With DD-PBE0 on HSE06 geometries, we obtain for Au on Si's site in beta-Si3N4 (space group P63/m) (charge 0, spin 1/2, about C1 symmetry) (remark: the ground state is unsure) a net spin on all the Au atoms of 0.28 electrons, a net spin on all the N atoms of 0.68 electrons and a net spin on all the Si atoms of 0.04 electrons.